Computed values

1. VMo3S3Se5 [#156], Al dopant on a Mo site (site 1 of 3), 1 of 9 replaced: hybrid DFT (HSE06) (remark: doubtful: it includes the strain energy of another functional's geometry) substitution energy 3.0 eV
2. L12 TaRh3 [Pm-3m], Fe substituting for Ta, 1 in 8: hybrid DFT (HSE06) substitution energy 2.2 eV